Formula & Symmetry & Case & Theory & Remark & Result & experiment \\
\hline
ordered Sn$_{0.5}$Si$_{0.5}$O$_{2}$ & P2$_{1}$ & - & rigid-ion Morse (force field) & doubtful: it relaxed to a cell whose proportions differ from the given one's by over 8%; without LO-TO splitting & highest zone-center phonon 1018 cm⁻¹ & - \\
ordered Hf$_{0.5}$Zr$_{0.5}$SnSe$_{4}$ & - & 2D form, cell parameters taken from HfZrSn$_{2}$S$_{8}$ & DFT-PBEsol & - & electron effective mass 0.43 electron masses & - \\
InB$_{2}$N$_{2}$P & P3m1 & - & MACE-MPA-0 (machine-learned potential) & doubtful: it relaxed to a cell whose proportions differ from the given one's by over 8% & elastic constant C44 64.07 GPa; Poisson's ratio (Hill average) 0.351; longitudinal speed of sound in a polycrystal 7.228 km/s; transverse speed of sound in a polycrystal 3.466 km/s; elastic Debye temperature 527.1 K & - \\
Au$_{3}$Ag$_{4}$In$_{5}$ intermetallic & P3m1 & +0.5% (0001) biaxial strain & PBE+D3(BJ) & - & calculated band gap 0.00 eV & - \\
V$_{3}$Mn$_{3}$Sn$_{2}$ intermetallic & Pm & - & DFT-PBEsol & - & magnetic moment 0.48 μB per atom & - \\
L10 iron palladium & P4/mmm & - & DFT-PBE & - & magnetic moment 1.65 μB per atom & FePd (disordered fcc, Fm-3m): saturation moment per atom 1.5 μB (298 K, atomically disordered) \\
LaYGeI$_{2}$ & - & 2D form, -0.75% equibiaxial in-plane strain & HSE06@PBE & doubtful & electron affinity 4.26 eV & - \\
gallium aluminum phosphide Ga$_{5}$AlP$_{6}$ & P3m1 & - & GLLB-SC & - & hole mass (harmonic mean over directions) 0.309 m_e & - \\